1. amorphous SiO₂ surface bearing 4.1 OH groups per nm², reaction Mo(CO)6 → Mo(CO)5* + CO at a full inhibitor layer of bis(dimethylamino)dimethylsilane (bound by SiMe2(NMe2)2 + H* → SiC4H12N* + C2H7N; 2.1 per nm²), less one molecule per cell,, 1.45 nm² cell: rev-vdW-DF2//r2SCAN+rVV10 (remark: not checked against measurements; one patch of a glass that a learned potential made; the reference layer relaxed to a lower form; the slab has a lower form) ΔE‡ relative to the separated reactants 1.00 eV, E_a from the adsorbed state 1.49 eV, inhibitor-induced shift in transition-state energy (inhibited minus uninhibited surface, each at its best site) 0.48 eV, ΔE, separated reactants → adsorbed products 0.85 eV, ΔE, separated reactants → separated products 1.01 eV